formula; space group; observed; theory; remark; result
Mo2Ru5BeB2; P4/mbm; -; a learned potential, on a structure that the potential relaxed and DFT didn't; -; "mean atomic volume of the structure optimised with a machine-learned potential and not with DFT 11.68 Å³ per atom; MLIP formation energy (MLIP-relaxed structure, no DFT relaxation) -0.298 eV atom⁻¹; energy relative to competing phases from a machine-learning potential, on a geometry optimized with the potential but not with DFT -36 meV/atom"
InCrS3; R3c; -; r2SCAN; -; calculated band gap 0.9 eV
Cs2TlIrCl6; Fm-3m; -; PBEsol; -; atomic volume 30 Å³ per atom
LiSbS2; C2/m; -; DD-r2SCANH with spin-orbit coupling; -; bandgap difference (lowest direct − fundamental, DD-r2SCANH) 0.06 eV
NaAlSiSe4; I222; -; r2SCAN+rVV10; -; low-frequency dielectric constant 10
Tl2Sn; Cmcm; -; r2SCAN; -; atomic volume 30 Å³ per atom
δ-AlO(OH); Pmn2_1; -; r2SCAN+D4; -; calculated minimum direct energy gap 6.97 eV
ordered Hg2AsI0.5Br0.5; Pmma; -; r2SCAN+rVV10; -; "ρ 7.54 g/cc; cohesive energy Ec 1.69 eV atom⁻¹"
CaAl2S4; I-4; -; r2SCAN+rVV10; -; enthalpy of formation -1.6 eV atom⁻¹
Sr2PtN; Cmcm; -; rev-vdW-DF2; the magnetic order is undecided; "largest atomic magnetic moment 0.20 μB; volume magnetization μ0M 0.00 T; absolute spin polarisation at the Fermi level 0.0 %; magnetic energy difference ΔE = E_other − EFM (lowest-energy other order) -1 meV per magnetic atom"
hexagonal ZrRuP; -; -; r2SCAN; -; "ρ 8.12 g/cc; formation energy with respect to competing phases 17 meV/atom; cohesive energy Ec 6.33 eV atom⁻¹; total DOS at the Fermi energy 0.76 per eV per atom"
AuSbSe; Cm; -; r2SCAN+D4; -; magnetic moment per atom 0.0 μB/atom
BaTeO3; P21/m; BaTeO3 (phase not stated): static permittivity = 10 (ceramic, microwave frequency); r2SCAN; -; low-frequency dielectric constant 13
Pd2Tl; P6_3/mmc; -; r2SCAN; -; "ρ 13.21 g/cc; formation energy with respect to competing phases 45 meV/atom; cohesive energy Ec 3.64 eV atom⁻¹; total DOS at the Fermi energy 0.32 per eV per atom"
Cs2MnTe2; Ibam; -; r2SCAN+rVV10; -; magnetic moment per atom 0.0 μB/atom
KOCN; Ima2; -; r2SCAN; -; "electronic dielectric constant 2.29; min ω_opt(Γ) 99 cm⁻¹; maximum phonon frequency ω_max at Γ (with NAC) 2256 cm⁻¹"